Simulation summary

InO2H in Pmn21, gap: HSE06, wavelength: 589, thickness: 500 / an independent-particle absorption spectrum (r2SCAN, shifted to HSE06's gap) / computed height of the onset of absorption above the band gap 0.12 eV / refractive index at 589 nm 1.92 / birefringence at 589 nm 0.017
Mg3TeO6 in R-3, gap: HSE06, wavelength: 589, thickness: 500 / an independent-particle absorption spectrum (r2SCAN, shifted to HSE06's gap) / computed height of the onset of absorption above the band gap 0.45 eV / refractive index at 589 nm 1.76 / birefringence at 589 nm 0.004
MnTeO3 in Pnma, gap: HSE06, wavelength: 589, thickness: 500 / an independent-particle absorption spectrum (r2SCAN+U, shifted to HSE06's gap) / computed height of the onset of absorption above the band gap 0.15 eV / refractive index at 589 nm 2.21 / birefringence at 589 nm 0.132
ZrP2O7 in Pnnm, gap: HSE06, wavelength: 589, thickness: 500 / an independent-particle absorption spectrum (r2SCAN, shifted to HSE06's gap) / computed height of the onset of absorption above the band gap 0.45 eV / refractive index at 589 nm 1.61 / birefringence at 589 nm 0.023
V2TiO4 in Fd-3m, gap: own, wavelength: 589, thickness: 500 / r2SCAN+U / computed height of the onset of absorption above the band gap 0.12 eV / computed Kane energy of the transition across the least direct gap 0.01 eV / refractive index at 589 nm 3.42 / birefringence at 589 nm 0.686
Be2Si2AsP3 in C2, gap: HSE06, wavelength: 589, thickness: 500 / an independent-particle absorption spectrum (r2SCAN, shifted to HSE06's gap) / computed height of the onset of absorption above the band gap 1.39 eV / refractive index at 589 nm 3.18 / birefringence at 589 nm 0.036
Ca2PN3 in Cmce, gap: HSE06, wavelength: 589, thickness: 500 / an independent-particle absorption spectrum (r2SCAN, shifted to HSE06's gap) / computed height of the onset of absorption above the band gap 0.23 eV / refractive index at 589 nm 2.19 / birefringence at 589 nm 0.085
AgAsS2 in R-3, gap: HSE06, wavelength: 589, thickness: 500 / an independent-particle absorption spectrum (r2SCAN+rVV10, shifted to HSE06's gap) / computed height of the onset of absorption above the band gap 0.22 eV / refractive index at 589 nm 3.17 / birefringence at 589 nm 0.447; vs experimental value: refractive index 2.6 (trechmannite, at 671 nm, lithium light), size of the birefringence 0.05 (trechmannite, at 589 nm)